| crystal | symmetry | system | method | result |
|---|---|---|---|---|
| CsKSe | R-3m | - | r2SCAN | lowest optical phonon frequency at Γ (imaginary shown as negative) 38.71 cm⁻¹; ε_∞ (isotropic average) 3.227; long-wavelength refractive index n_∞ averaged over polarisation directions 1.796; birefringence Δn (n_e − n_o) -0.018 |
| B3AlP3As | Amm2 | at 1.5 GPa | HSE06 | lowest optical phonon frequency at Γ (imaginary shown as negative) 73.02 cm⁻¹ |
| ZnNaCsS2 | I-4m2, No. 119 | - | LDA+U | lowest optical phonon frequency at Γ (imaginary shown as negative) 58.85 cm⁻¹; ε_∞ (isotropic average) 4.891; long-wavelength refractive index n_∞ averaged over polarisation directions 2.212; birefringence Δn (n_e − n_o) -0.129 |
| HgMg3O4 | P-4m2 | - | MACE-MPA-0 (machine-learned potential) | lowest optical phonon frequency at Γ (imaginary shown as negative) 37.73 cm⁻¹ |